Be2Cd2STe3 (Pmm2) by BLYP+D4 => softest optical mode frequency at q = 0 (negative if unstable) 20.71 cm-1